Relaxed structures from a DFT study of these cases:
- a 2-atom Mn cluster on bare wurtzite ZnO(10-10)
- a single Mn adatom on bare wurtzite ZnO(10-10)
- a 3-atom Mn cluster on bare wurtzite ZnO(10-10)
- a 4-atom Mn cluster on bare wurtzite ZnO(10-10)
- a 5-atom Mn cluster on bare wurtzite ZnO(10-10)
- a 6-atom Mn cluster on bare wurtzite ZnO(10-10)

They can include metastable forms and reference structures, such as a clean host or a free molecule. Learned potentials proposed many of the starting structures, and made any amorphous part.

A slab (Mn6O64Zn64), relaxed in r2SCAN+rVV10 with the first 64 atoms held:
134
Lattice="12.9027 0 0 0 10.3924 0 0 0 27.8" pbc="T T F"
O 1.607 1.972 2
O 4.833 1.972 2
O 8.059 1.972 2
O 11.284 1.972 2
O 1.607 7.168 2
O 4.833 7.168 2
O 8.059 7.168 2
O 11.284 7.168 2
Zn 1.607 0.163 2.344
Zn 4.833 0.163 2.344
Zn 8.059 0.163 2.344
Zn 11.284 0.163 2.344
Zn 1.607 5.359 2.344
Zn 4.833 5.359 2.344
Zn 8.059 5.359 2.344
Zn 11.284 5.359 2.344
Zn 3.22 2.578 2.815
Zn 6.446 2.578 2.815
Zn 9.671 2.578 2.815
Zn 12.897 2.578 2.815
Zn 3.22 7.774 2.815
Zn 6.446 7.774 2.815
Zn 9.671 7.774 2.815
Zn 12.897 7.774 2.815
O 3.22 4.541 2.964
O 6.446 4.541 2.964
O 9.671 4.541 2.964
O 12.897 4.541 2.964
O 3.22 9.737 2.964
O 6.446 9.737 2.964
O 9.671 9.737 2.964
O 12.897 9.737 2.964
O 3.22 1.941 4.765
O 6.446 1.941 4.765
O 9.671 1.941 4.765
O 12.897 1.941 4.765
O 3.22 7.137 4.765
O 6.446 7.137 4.765
O 9.671 7.137 4.765
O 12.897 7.137 4.765
Zn 3.22 5.179 4.878
Zn 6.446 5.179 4.878
Zn 9.671 5.179 4.878
Zn 12.897 5.179 4.878
Zn 3.22 10.376 4.878
Zn 6.446 10.376 4.878
Zn 9.671 10.376 4.878
Zn 12.897 10.376 4.878
Zn 1.607 2.556 5.675
Zn 4.833 2.556 5.675
Zn 8.059 2.556 5.675
Zn 11.284 2.556 5.675
Zn 1.607 7.752 5.675
Zn 4.833 7.752 5.675
Zn 8.059 7.752 5.675
Zn 11.284 7.752 5.675
O 1.607 4.53 5.758
O 4.833 4.53 5.758
O 8.059 4.53 5.758
O 11.284 4.53 5.758
O 1.607 9.726 5.758
O 4.833 9.726 5.758
O 8.059 9.726 5.758
O 11.284 9.726 5.758
O 4.824 1.94 7.545
O 8.049 1.942 7.537
O 8.057 7.121 7.544
O 1.587 1.939 7.57
O 11.277 1.93 7.559
Zn 4.804 5.179 7.618
Zn 8.057 5.158 7.613
Zn 11.308 5.166 7.622
O 1.617 7.13 7.594
O 4.839 7.146 7.568
O 11.281 7.137 7.571
Zn 4.826 10.366 7.625
Zn 8.061 10.375 7.608
Zn 11.312 10.351 7.634
Zn 1.593 5.147 7.665
Zn 1.629 10.351 7.657
Zn 3.224 2.605 8.423
Zn 6.448 2.593 8.453
Zn 9.65 2.561 8.477
Zn 12.864 2.563 8.484
O 9.681 4.532 8.502
O 6.428 4.561 8.518
Zn 6.477 7.744 8.489
Zn 3.242 7.754 8.493
Zn 9.637 7.759 8.483
Zn 12.887 7.759 8.475
O 6.446 9.714 8.522
O 9.671 9.722 8.502
O 12.88 4.536 8.616
O 3.225 4.572 8.611
O 0.014 9.724 8.579
O 3.252 9.723 8.609
O 3.162 1.935 10.286
O 6.429 1.923 10.268
O 9.595 1.915 10.314
Zn 9.661 5.185 10.338
Zn 6.548 10.368 10.344
O 12.865 1.936 10.396
Zn 6.412 5.198 10.368
O 9.636 7.134 10.359
O 12.86 7.096 10.412
O 6.454 7.17 10.378
Zn 9.696 10.347 10.369
O 3.299 7.16 10.455
Zn 0.03 10.348 10.528
Zn 3.232 10.378 10.515
Zn 12.834 5.116 10.56
Zn 3.251 5.162 10.554
Zn 1.588 2.758 10.986
Zn 1.598 7.887 10.987
Zn 11.224 7.948 11.003
Zn 4.913 8.005 11.098
Zn 4.752 2.45 11.245
O 8.048 4.519 11.24
Zn 11.217 2.411 11.281
O 1.601 4.578 11.346
O 8.101 9.617 11.312
O 1.65 9.708 11.337
O 11.271 9.777 11.319
Zn 7.993 2.477 11.434
O 4.898 4.513 11.424
O 11.169 4.479 11.433
O 4.94 9.879 11.522
Zn 8.062 7.624 11.636
Mn 8.142 0.132 13.02
Mn 5.582 0.775 13.005
Mn 10.108 3.93 12.985
Mn 5.664 3.781 13.107
Mn 7.891 5.404 13.056
Mn 7.838 2.629 14.037

A slab (Mn6O64Zn64), relaxed in r2SCAN+rVV10 with the first 64 atoms held:
134
Lattice="12.9027 0 0 0 10.3924 0 0 0 27.8" pbc="T T F"
O 1.607 1.972 2
O 4.833 1.972 2
O 8.059 1.972 2
O 11.284 1.972 2
O 1.607 7.168 2
O 4.833 7.168 2
O 8.059 7.168 2
O 11.284 7.168 2
Zn 1.607 0.163 2.344
Zn 4.833 0.163 2.344
Zn 8.059 0.163 2.344
Zn 11.284 0.163 2.344
Zn 1.607 5.359 2.344
Zn 4.833 5.359 2.344
Zn 8.059 5.359 2.344
Zn 11.284 5.359 2.344
Zn 3.22 2.578 2.815
Zn 6.446 2.578 2.815
Zn 9.671 2.578 2.815
Zn 12.897 2.578 2.815
Zn 3.22 7.774 2.815
Zn 6.446 7.774 2.815
Zn 9.671 7.774 2.815
Zn 12.897 7.774 2.815
O 3.22 4.541 2.964
O 6.446 4.541 2.964
O 9.671 4.541 2.964
O 12.897 4.541 2.964
O 3.22 9.737 2.964
O 6.446 9.737 2.964
O 9.671 9.737 2.964
O 12.897 9.737 2.964
O 3.22 1.941 4.765
O 6.446 1.941 4.765
O 9.671 1.941 4.765
O 12.897 1.941 4.765
O 3.22 7.137 4.765
O 6.446 7.137 4.765
O 9.671 7.137 4.765
O 12.897 7.137 4.765
Zn 3.22 5.179 4.878
Zn 6.446 5.179 4.878
Zn 9.671 5.179 4.878
Zn 12.897 5.179 4.878
Zn 3.22 10.376 4.878
Zn 6.446 10.376 4.878
Zn 9.671 10.376 4.878
Zn 12.897 10.376 4.878
Zn 1.607 2.556 5.675
Zn 4.833 2.556 5.675
Zn 8.059 2.556 5.675
Zn 11.284 2.556 5.675
Zn 1.607 7.752 5.675
Zn 4.833 7.752 5.675
Zn 8.059 7.752 5.675
Zn 11.284 7.752 5.675
O 1.607 4.53 5.758
O 4.833 4.53 5.758
O 8.059 4.53 5.758
O 11.284 4.53 5.758
O 1.607 9.726 5.758
O 4.833 9.726 5.758
O 8.059 9.726 5.758
O 11.284 9.726 5.758
O 1.611 1.925 7.544
O 1.599 7.127 7.54
O 8.046 1.948 7.589
O 11.285 1.942 7.568
O 4.826 1.957 7.57
Zn 1.603 5.172 7.61
Zn 4.845 5.172 7.627
Zn 11.264 5.172 7.624
O 4.848 7.136 7.55
O 8.091 7.14 7.576
O 11.304 7.133 7.564
Zn 1.602 10.348 7.614
Zn 4.856 10.38 7.609
Zn 11.253 10.355 7.625
Zn 8.06 5.166 7.654
Zn 8.053 10.352 7.652
Zn 3.204 7.779 8.443
Zn 6.453 7.797 8.432
Zn 0.025 2.535 8.484
Zn 3.185 2.546 8.489
Zn 6.426 2.574 8.479
Zn 9.681 2.565 8.468
O 3.224 4.515 8.523
O 12.886 4.508 8.514
Zn 0.014 7.758 8.532
Zn 9.726 7.781 8.507
O 3.241 9.746 8.493
O 12.886 9.723 8.475
O 6.434 4.542 8.607
O 9.678 4.536 8.603
O 6.426 9.767 8.599
O 9.658 9.751 8.576
Zn 0.034 5.159 10.34
O 3.227 7.108 10.259
O 6.506 7.155 10.32
Zn 3.232 10.364 10.344
O 0.024 1.909 10.357
O 3.218 1.943 10.376
O 9.693 1.942 10.407
O 6.372 1.973 10.438
Zn 3.129 5.168 10.352
O 0.07 7.1 10.369
O 9.741 7.158 10.404
Zn 12.827 10.309 10.353
Zn 6.48 5.202 10.506
Zn 9.649 5.215 10.502
Zn 9.704 10.324 10.54
Zn 6.398 10.367 10.529
Zn 8.053 2.717 10.988
Zn 11.345 2.682 11.02
Zn 8.124 7.982 10.974
Zn 4.753 2.803 11.06
O 1.598 9.644 11.128
Zn 4.868 7.697 11.179
O 1.591 4.319 11.258
O 11.317 9.697 11.321
O 8.027 9.799 11.332
O 8.061 4.538 11.354
O 11.317 4.55 11.438
O 4.76 9.701 11.411
O 4.776 4.668 11.485
Zn 1.662 7.645 11.514
Zn 11.396 7.807 11.46
Zn 1.599 2.324 11.61
Mn 1.571 10.375 12.938
Mn 1.502 5.137 13.006
Mn 11.843 5.704 12.965
Mn 4.186 5.937 12.961
Mn 3.958 9.037 13.111
Mn 2.141 7.4 14.091

A slab (Mn6O64Zn64), relaxed in r2SCAN+rVV10 with the first 64 atoms held:
134
Lattice="12.9027 0 0 0 10.3924 0 0 0 27.8" pbc="T T F"
O 1.607 1.972 2
O 4.833 1.972 2
O 8.059 1.972 2
O 11.284 1.972 2
O 1.607 7.168 2
O 4.833 7.168 2
O 8.059 7.168 2
O 11.284 7.168 2
Zn 1.607 0.163 2.344
Zn 4.833 0.163 2.344
Zn 8.059 0.163 2.344
Zn 11.284 0.163 2.344
Zn 1.607 5.359 2.344
Zn 4.833 5.359 2.344
Zn 8.059 5.359 2.344
Zn 11.284 5.359 2.344
Zn 3.22 2.578 2.815
Zn 6.446 2.578 2.815
Zn 9.671 2.578 2.815
Zn 12.897 2.578 2.815
Zn 3.22 7.774 2.815
Zn 6.446 7.774 2.815
Zn 9.671 7.774 2.815
Zn 12.897 7.774 2.815
O 3.22 4.541 2.964
O 6.446 4.541 2.964
O 9.671 4.541 2.964
O 12.897 4.541 2.964
O 3.22 9.737 2.964
O 6.446 9.737 2.964
O 9.671 9.737 2.964
O 12.897 9.737 2.964
O 3.22 1.941 4.765
O 6.446 1.941 4.765
O 9.671 1.941 4.765
O 12.897 1.941 4.765
O 3.22 7.137 4.765
O 6.446 7.137 4.765
O 9.671 7.137 4.765
O 12.897 7.137 4.765
Zn 3.22 5.179 4.878
Zn 6.446 5.179 4.878
Zn 9.671 5.179 4.878
Zn 12.897 5.179 4.878
Zn 3.22 10.376 4.878
Zn 6.446 10.376 4.878
Zn 9.671 10.376 4.878
Zn 12.897 10.376 4.878
Zn 1.607 2.556 5.675
Zn 4.833 2.556 5.675
Zn 8.059 2.556 5.675
Zn 11.284 2.556 5.675
Zn 1.607 7.752 5.675
Zn 4.833 7.752 5.675
Zn 8.059 7.752 5.675
Zn 11.284 7.752 5.675
O 1.607 4.53 5.758
O 4.833 4.53 5.758
O 8.059 4.53 5.758
O 11.284 4.53 5.758
O 1.607 9.726 5.758
O 4.833 9.726 5.758
O 8.059 9.726 5.758
O 11.284 9.726 5.758
O 1.592 1.931 7.54
O 11.283 1.935 7.546
O 4.829 1.949 7.581
O 8.086 1.946 7.586
Zn 1.612 5.192 7.594
Zn 4.871 5.173 7.611
Zn 8.044 5.172 7.638
Zn 11.242 5.163 7.613
O 4.848 7.142 7.567
O 8.056 7.149 7.594
O 11.267 7.131 7.552
O 1.614 7.158 7.572
Zn 1.591 10.362 7.619
Zn 4.849 10.363 7.636
Zn 8.069 10.355 7.647
Zn 11.276 10.365 7.621
Zn 3.174 2.538 8.472
Zn 6.461 2.56 8.466
Zn 9.723 2.562 8.528
Zn 12.889 2.567 8.481
O 3.235 4.514 8.473
O 12.894 4.54 8.461
Zn 3.244 7.805 8.46
Zn 6.435 7.793 8.52
Zn 9.694 7.763 8.527
Zn 12.865 7.758 8.467
O 12.891 9.722 8.55
O 3.207 9.765 8.546
O 6.434 4.536 8.598
O 9.653 4.537 8.556
O 9.69 9.736 8.571
O 6.451 9.761 8.576
O 12.901 1.933 10.304
Zn 12.867 5.148 10.294
Zn 3.21 5.191 10.269
O 3.232 7.147 10.343
O 12.874 7.125 10.339
O 6.442 1.947 10.409
O 9.767 1.93 10.422
O 3.146 1.965 10.387
Zn 9.615 5.181 10.448
O 9.719 7.148 10.422
O 6.421 7.163 10.425
Zn 3.266 10.371 10.435
Zn 12.849 10.375 10.39
Zn 6.483 5.207 10.493
Zn 6.434 10.329 10.542
Zn 9.694 10.344 10.472
Zn 4.792 2.684 10.978
Zn 8.126 2.697 10.996
Zn 1.587 7.827 11.034
Zn 8.082 7.941 11.01
O 11.275 4.498 11.246
O 1.622 4.559 11.188
O 4.803 9.722 11.332
O 8.087 9.771 11.342
O 8.046 4.524 11.35
O 4.779 4.559 11.387
Zn 4.808 7.835 11.434
O 11.309 9.62 11.415
O 1.602 9.708 11.371
Zn 1.512 2.518 11.474
Zn 11.378 2.526 11.548
Zn 11.332 7.618 11.594
Mn 4.186 5.649 12.922
Mn 1.472 0.335 13.05
Mn 11.494 0.315 13.032
Mn 11.691 5.317 12.976
Mn 1.448 4.675 13.13
Mn 0.049 2.421 13.856

A slab (Mn6O64Zn64, net moment 10 μB), relaxed in r2SCAN+rVV10 with the first 64 atoms held:
134
Lattice="12.9027 0 0 0 10.3924 0 0 0 27.8" pbc="T T F"
O 1.607 1.972 2
O 4.833 1.972 2
O 8.059 1.972 2
O 11.284 1.972 2
O 1.607 7.168 2
O 4.833 7.168 2
O 8.059 7.168 2
O 11.284 7.168 2
Zn 1.607 0.163 2.344
Zn 4.833 0.163 2.344
Zn 8.059 0.163 2.344
Zn 11.284 0.163 2.344
Zn 1.607 5.359 2.344
Zn 4.833 5.359 2.344
Zn 8.059 5.359 2.344
Zn 11.284 5.359 2.344
Zn 3.22 2.578 2.815
Zn 6.446 2.578 2.815
Zn 9.671 2.578 2.815
Zn 12.897 2.578 2.815
Zn 3.22 7.774 2.815
Zn 6.446 7.774 2.815
Zn 9.671 7.774 2.815
Zn 12.897 7.774 2.815
O 3.22 4.541 2.964
O 6.446 4.541 2.964
O 9.671 4.541 2.964
O 12.897 4.541 2.964
O 3.22 9.737 2.964
O 6.446 9.737 2.964
O 9.671 9.737 2.964
O 12.897 9.737 2.964
O 3.22 1.941 4.765
O 6.446 1.941 4.765
O 9.671 1.941 4.765
O 12.897 1.941 4.765
O 3.22 7.137 4.765
O 6.446 7.137 4.765
O 9.671 7.137 4.765
O 12.897 7.137 4.765
Zn 3.22 5.179 4.878
Zn 6.446 5.179 4.878
Zn 9.671 5.179 4.878
Zn 12.897 5.179 4.878
Zn 3.22 10.376 4.878
Zn 6.446 10.376 4.878
Zn 9.671 10.376 4.878
Zn 12.897 10.376 4.878
Zn 1.607 2.556 5.675
Zn 4.833 2.556 5.675
Zn 8.059 2.556 5.675
Zn 11.284 2.556 5.675
Zn 1.607 7.752 5.675
Zn 4.833 7.752 5.675
Zn 8.059 7.752 5.675
Zn 11.284 7.752 5.675
O 1.607 4.53 5.758
O 4.833 4.53 5.758
O 8.059 4.53 5.758
O 11.284 4.53 5.758
O 1.607 9.726 5.758
O 4.833 9.726 5.758
O 8.059 9.726 5.758
O 11.284 9.726 5.758
Zn 8.058 0.037 7.545
O 8.059 7.104 7.538
O 1.608 1.935 7.592
O 4.821 1.948 7.568
O 11.297 1.949 7.568
O 8.059 1.986 7.556
Zn 8.059 5.146 7.61
Zn 4.788 5.17 7.617
Zn 11.327 5.171 7.617
O 1.607 7.144 7.616
O 4.818 7.14 7.574
O 11.298 7.141 7.575
Zn 4.775 10.372 7.607
Zn 11.339 10.373 7.608
Zn 1.608 5.154 7.669
Zn 1.607 10.341 7.676
Zn 6.435 2.628 8.442
Zn 9.683 2.627 8.443
O 6.453 9.692 8.394
O 9.663 9.696 8.401
Zn 3.227 2.59 8.491
Zn 12.892 2.592 8.487
O 6.425 4.589 8.546
O 9.692 4.588 8.549
Zn 6.47 7.719 8.455
Zn 9.646 7.722 8.454
Zn 3.233 7.765 8.512
Zn 12.883 7.766 8.512
O 3.229 4.563 8.644
O 12.888 4.564 8.643
O 3.238 9.739 8.651
O 12.877 9.741 8.651
Zn 6.553 10.308 10.164
Zn 9.538 10.307 10.172
O 6.501 1.895 10.258
O 9.623 1.895 10.262
O 3.229 1.957 10.408
O 12.892 1.959 10.404
Zn 6.417 5.309 10.368
Zn 9.697 5.314 10.369
O 6.489 7.27 10.386
O 9.624 7.275 10.386
O 3.312 7.168 10.49
O 12.804 7.172 10.49
Zn 3.286 5.162 10.583
Zn 12.836 5.168 10.579
Zn 3.237 10.384 10.579
Zn 12.874 10.387 10.577
Zn 1.609 2.794 11.008
Zn 1.608 7.893 11.015
Zn 4.909 8.072 11.086
Zn 11.207 8.072 11.087
O 8.057 4.615 11.242
Zn 4.872 2.43 11.289
Zn 11.254 2.453 11.281
Zn 8.062 2.635 11.26
O 4.957 4.479 11.446
O 11.164 4.492 11.446
O 1.608 4.618 11.36
O 1.603 9.729 11.352
O 5.055 9.949 11.456
O 8.051 9.925 11.501
O 11.056 9.95 11.46
Zn 8.056 7.817 11.735
Mn 6.539 0.729 12.613
Mn 9.639 0.743 12.617
Mn 5.972 3.879 13.04
Mn 10.169 3.889 13.054
Mn 8.064 5.539 13.087
Mn 8.071 2.591 14.032

A slab (Mn6O64Zn64, net moment 2 μB), relaxed in r2SCAN+rVV10 with the first 64 atoms held:
134
Lattice="12.9027 0 0 0 10.3924 0 0 0 27.8" pbc="T T F"
O 1.607 1.972 2
O 4.833 1.972 2
O 8.059 1.972 2
O 11.284 1.972 2
O 1.607 7.168 2
O 4.833 7.168 2
O 8.059 7.168 2
O 11.284 7.168 2
Zn 1.607 0.163 2.344
Zn 4.833 0.163 2.344
Zn 8.059 0.163 2.344
Zn 11.284 0.163 2.344
Zn 1.607 5.359 2.344
Zn 4.833 5.359 2.344
Zn 8.059 5.359 2.344
Zn 11.284 5.359 2.344
Zn 3.22 2.578 2.815
Zn 6.446 2.578 2.815
Zn 9.671 2.578 2.815
Zn 12.897 2.578 2.815
Zn 3.22 7.774 2.815
Zn 6.446 7.774 2.815
Zn 9.671 7.774 2.815
Zn 12.897 7.774 2.815
O 3.22 4.541 2.964
O 6.446 4.541 2.964
O 9.671 4.541 2.964
O 12.897 4.541 2.964
O 3.22 9.737 2.964
O 6.446 9.737 2.964
O 9.671 9.737 2.964
O 12.897 9.737 2.964
O 3.22 1.941 4.765
O 6.446 1.941 4.765
O 9.671 1.941 4.765
O 12.897 1.941 4.765
O 3.22 7.137 4.765
O 6.446 7.137 4.765
O 9.671 7.137 4.765
O 12.897 7.137 4.765
Zn 3.22 5.179 4.878
Zn 6.446 5.179 4.878
Zn 9.671 5.179 4.878
Zn 12.897 5.179 4.878
Zn 3.22 10.376 4.878
Zn 6.446 10.376 4.878
Zn 9.671 10.376 4.878
Zn 12.897 10.376 4.878
Zn 1.607 2.556 5.675
Zn 4.833 2.556 5.675
Zn 8.059 2.556 5.675
Zn 11.284 2.556 5.675
Zn 1.607 7.752 5.675
Zn 4.833 7.752 5.675
Zn 8.059 7.752 5.675
Zn 11.284 7.752 5.675
O 1.607 4.53 5.758
O 4.833 4.53 5.758
O 8.059 4.53 5.758
O 11.284 4.53 5.758
O 1.607 9.726 5.758
O 4.833 9.726 5.758
O 8.059 9.726 5.758
O 11.284 9.726 5.758
O 4.847 1.94 7.542
O 4.838 7.127 7.543
O 1.58 1.939 7.552
O 8.098 1.947 7.555
O 11.301 1.954 7.599
Zn 1.553 5.172 7.613
Zn 4.84 5.169 7.585
Zn 8.116 5.174 7.614
O 1.589 7.142 7.57
O 8.073 7.145 7.574
O 11.282 7.139 7.609
Zn 1.544 10.368 7.612
Zn 4.833 10.375 7.595
Zn 8.119 10.374 7.612
Zn 11.293 5.145 7.689
Zn 11.277 10.363 7.67
Zn 3.215 2.563 8.427
Zn 6.468 2.58 8.443
O 3.212 4.529 8.445
Zn 3.237 7.755 8.443
O 6.473 9.71 8.447
Zn 0.025 2.588 8.535
Zn 9.671 2.601 8.508
O 6.461 4.547 8.469
Zn 0.003 7.765 8.514
Zn 6.429 7.75 8.462
Zn 9.661 7.768 8.516
O 3.192 9.714 8.452
O 12.896 9.741 8.64
O 0.016 4.566 8.659
O 9.661 4.577 8.653
O 9.661 9.745 8.652
O 3.211 1.922 10.262
O 6.487 1.925 10.272
Zn 3.232 5.166 10.251
Zn 6.455 5.203 10.28
O 3.256 7.119 10.32
Zn 3.223 10.364 10.265
Zn 6.425 10.368 10.253
O 9.694 1.996 10.41
O 6.414 7.154 10.361
Zn 12.867 0.035 10.548
O 0.068 2 10.457
O 0.067 7.141 10.47
O 9.582 7.163 10.48
Zn 9.669 0.032 10.576
Zn 0.109 5.139 10.625
Zn 9.58 5.154 10.619
Zn 11.324 2.806 11.024
Zn 11.284 7.893 11.006
Zn 1.711 7.923 11.09
Zn 7.959 7.996 11.101
O 4.826 9.646 11.108
Zn 4.832 2.345 11.245
O 4.843 4.486 11.276
O 11.292 4.638 11.351
O 11.276 9.723 11.355
Zn 1.684 2.542 11.507
Zn 8.127 2.541 11.464
O 1.839 4.543 11.489
O 7.863 4.537 11.47
Zn 4.809 7.565 11.512
O 1.672 9.804 11.457
O 7.939 9.87 11.508
Mn 6.307 3.938 12.748
Mn 3.417 4.211 12.838
Mn 7.071 0.749 12.917
Mn 2.424 0.499 12.982
Mn 4.809 9.597 13.057
Mn 4.687 1.835 13.79

A slab (Mn6O64Zn64), relaxed in PBEsol with the first 64 atoms held:
134
Lattice="12.9027 0 0 0 10.3924 0 0 0 27.8" pbc="T T F"
O 1.607 1.972 2
O 4.833 1.972 2
O 8.059 1.972 2
O 11.284 1.972 2
O 1.607 7.168 2
O 4.833 7.168 2
O 8.059 7.168 2
O 11.284 7.168 2
Zn 1.607 0.163 2.344
Zn 4.833 0.163 2.344
Zn 8.059 0.163 2.344
Zn 11.284 0.163 2.344
Zn 1.607 5.359 2.344
Zn 4.833 5.359 2.344
Zn 8.059 5.359 2.344
Zn 11.284 5.359 2.344
Zn 3.22 2.578 2.815
Zn 6.446 2.578 2.815
Zn 9.671 2.578 2.815
Zn 12.897 2.578 2.815
Zn 3.22 7.774 2.815
Zn 6.446 7.774 2.815
Zn 9.671 7.774 2.815
Zn 12.897 7.774 2.815
O 3.22 4.541 2.964
O 6.446 4.541 2.964
O 9.671 4.541 2.964
O 12.897 4.541 2.964
O 3.22 9.737 2.964
O 6.446 9.737 2.964
O 9.671 9.737 2.964
O 12.897 9.737 2.964
O 3.22 1.941 4.765
O 6.446 1.941 4.765
O 9.671 1.941 4.765
O 12.897 1.941 4.765
O 3.22 7.137 4.765
O 6.446 7.137 4.765
O 9.671 7.137 4.765
O 12.897 7.137 4.765
Zn 3.22 5.179 4.878
Zn 6.446 5.179 4.878
Zn 9.671 5.179 4.878
Zn 12.897 5.179 4.878
Zn 3.22 10.376 4.878
Zn 6.446 10.376 4.878
Zn 9.671 10.376 4.878
Zn 12.897 10.376 4.878
Zn 1.607 2.556 5.675
Zn 4.833 2.556 5.675
Zn 8.059 2.556 5.675
Zn 11.284 2.556 5.675
Zn 1.607 7.752 5.675
Zn 4.833 7.752 5.675
Zn 8.059 7.752 5.675
Zn 11.284 7.752 5.675
O 1.607 4.53 5.758
O 4.833 4.53 5.758
O 8.059 4.53 5.758
O 11.284 4.53 5.758
O 1.607 9.726 5.758
O 4.833 9.726 5.758
O 8.059 9.726 5.758
O 11.284 9.726 5.758
O 1.602 7.124 7.538
O 1.612 1.932 7.558
O 11.279 1.947 7.578
O 4.833 1.959 7.578
O 8.049 1.951 7.601
Zn 1.61 5.167 7.611
Zn 4.856 5.169 7.63
Zn 11.256 5.17 7.625
O 4.858 7.135 7.554
O 8.091 7.139 7.586
O 11.286 7.132 7.565
Zn 1.602 10.356 7.615
Zn 4.864 10.382 7.611
Zn 11.236 10.361 7.622
Zn 8.062 5.163 7.662
Zn 8.049 10.353 7.658
Zn 3.212 7.788 8.424
Zn 6.458 7.799 8.449
Zn 0.019 2.523 8.502
Zn 3.194 2.541 8.505
Zn 6.429 2.574 8.501
Zn 9.679 2.572 8.49
O 3.231 4.511 8.532
O 12.886 4.497 8.507
Zn 0.005 7.774 8.488
Zn 9.718 7.781 8.528
O 12.876 9.738 8.478
O 3.243 9.755 8.501
O 6.437 4.545 8.634
O 9.681 4.545 8.636
O 6.425 9.77 8.624
O 9.653 9.754 8.598
O 3.217 7.109 10.241
Zn 0.045 5.146 10.319
O 0.05 7.088 10.318
O 6.513 7.156 10.345
O 0.016 1.921 10.4
O 3.239 1.944 10.407
O 9.703 1.955 10.442
Zn 3.151 5.168 10.356
O 9.747 7.164 10.446
Zn 12.772 10.331 10.351
Zn 3.26 10.371 10.354
O 6.368 1.973 10.472
Zn 6.491 5.205 10.539
Zn 9.648 5.222 10.542
Zn 9.691 10.335 10.564
Zn 6.385 10.365 10.562
Zn 8.051 2.729 11.001
Zn 8.125 8.006 10.981
Zn 11.342 2.728 11.051
Zn 4.763 2.841 11.087
O 1.574 9.639 11.064
O 1.606 4.285 11.245
Zn 4.87 7.675 11.191
O 8.067 4.543 11.4
Zn 1.63 7.625 11.426
Zn 11.417 7.814 11.442
O 11.3 9.7 11.358
O 8.019 9.815 11.372
O 11.343 4.6 11.506
O 4.771 4.705 11.542
O 4.743 9.673 11.454
Zn 1.62 2.275 11.63
Mn 1.51 5.191 12.887
Mn 12.105 5.752 12.872
Mn 4.048 5.992 12.917
Mn 1.592 10.207 12.865
Mn 3.768 8.947 13.02
Mn 2.073 7.345 13.892

A slab (Mn6O64Zn64), relaxed in rev-vdW-DF2 with the first 64 atoms held:
134
Lattice="12.9027 0 0 0 10.3924 0 0 0 27.8" pbc="T T F"
O 1.607 1.972 2
O 4.833 1.972 2
O 8.059 1.972 2
O 11.284 1.972 2
O 1.607 7.168 2
O 4.833 7.168 2
O 8.059 7.168 2
O 11.284 7.168 2
Zn 1.607 0.163 2.344
Zn 4.833 0.163 2.344
Zn 8.059 0.163 2.344
Zn 11.284 0.163 2.344
Zn 1.607 5.359 2.344
Zn 4.833 5.359 2.344
Zn 8.059 5.359 2.344
Zn 11.284 5.359 2.344
Zn 3.22 2.578 2.815
Zn 6.446 2.578 2.815
Zn 9.671 2.578 2.815
Zn 12.897 2.578 2.815
Zn 3.22 7.774 2.815
Zn 6.446 7.774 2.815
Zn 9.671 7.774 2.815
Zn 12.897 7.774 2.815
O 3.22 4.541 2.964
O 6.446 4.541 2.964
O 9.671 4.541 2.964
O 12.897 4.541 2.964
O 3.22 9.737 2.964
O 6.446 9.737 2.964
O 9.671 9.737 2.964
O 12.897 9.737 2.964
O 3.22 1.941 4.765
O 6.446 1.941 4.765
O 9.671 1.941 4.765
O 12.897 1.941 4.765
O 3.22 7.137 4.765
O 6.446 7.137 4.765
O 9.671 7.137 4.765
O 12.897 7.137 4.765
Zn 3.22 5.179 4.878
Zn 6.446 5.179 4.878
Zn 9.671 5.179 4.878
Zn 12.897 5.179 4.878
Zn 3.22 10.376 4.878
Zn 6.446 10.376 4.878
Zn 9.671 10.376 4.878
Zn 12.897 10.376 4.878
Zn 1.607 2.556 5.675
Zn 4.833 2.556 5.675
Zn 8.059 2.556 5.675
Zn 11.284 2.556 5.675
Zn 1.607 7.752 5.675
Zn 4.833 7.752 5.675
Zn 8.059 7.752 5.675
Zn 11.284 7.752 5.675
O 1.607 4.53 5.758
O 4.833 4.53 5.758
O 8.059 4.53 5.758
O 11.284 4.53 5.758
O 1.607 9.726 5.758
O 4.833 9.726 5.758
O 8.059 9.726 5.758
O 11.284 9.726 5.758
O 1.611 1.934 7.576
O 8.049 1.949 7.62
O 11.283 1.946 7.599
O 4.83 1.959 7.6
Zn 1.605 5.158 7.635
O 1.6 7.127 7.561
O 4.854 7.137 7.575
O 8.09 7.142 7.608
O 11.29 7.134 7.588
Zn 1.6 10.347 7.636
Zn 11.242 10.347 7.65
Zn 4.863 10.37 7.636
Zn 4.856 5.159 7.654
Zn 8.062 5.156 7.687
Zn 11.256 5.159 7.651
Zn 8.053 10.341 7.685
Zn 9.68 2.555 8.544
Zn 3.209 7.767 8.492
Zn 6.454 7.785 8.509
O 12.882 9.734 8.542
Zn 0.022 2.514 8.561
Zn 3.191 2.531 8.56
Zn 6.428 2.56 8.556
O 3.228 4.514 8.584
O 12.885 4.502 8.57
Zn 0.007 7.754 8.562
Zn 9.72 7.766 8.587
O 3.24 9.75 8.554
O 6.436 4.544 8.686
O 9.678 4.541 8.686
O 6.426 9.77 8.678
O 9.657 9.752 8.657
O 3.216 7.114 10.331
Zn 0.029 5.146 10.403
Zn 3.152 5.159 10.426
O 0.056 7.101 10.417
O 6.501 7.154 10.422
Zn 12.797 10.308 10.435
Zn 3.248 10.359 10.418
O 0.035 1.916 10.47
O 3.22 1.947 10.476
O 9.697 1.944 10.51
O 6.37 1.97 10.542
O 9.751 7.158 10.518
Zn 6.485 5.189 10.609
Zn 9.648 5.204 10.61
Zn 9.697 10.313 10.647
Zn 6.395 10.352 10.636
Zn 8.054 2.707 11.147
Zn 8.123 7.968 11.127
Zn 11.35 2.672 11.182
Zn 4.754 2.797 11.224
O 1.589 9.658 11.238
Zn 4.86 7.668 11.322
O 1.599 4.333 11.372
O 8.063 4.543 11.512
O 11.315 9.704 11.475
O 8.021 9.799 11.489
O 11.334 4.566 11.598
O 4.766 4.685 11.642
Zn 1.639 7.631 11.562
Zn 11.416 7.798 11.593
O 4.742 9.692 11.555
Zn 1.617 2.305 11.765
Mn 1.611 10.291 13.047
Mn 1.493 5.2 13.061
Mn 12.006 5.695 13.051
Mn 4.095 5.947 13.082
Mn 3.84 9.003 13.189
Mn 2.128 7.378 14.064
